Q: What does DFT-r2SCAN give for ThMn2B6 (thorium manganese boride) (space group Immm)?
A: The shear elastic modulus is 199.3 GPa and the modulus of elasticity is 453 GPa.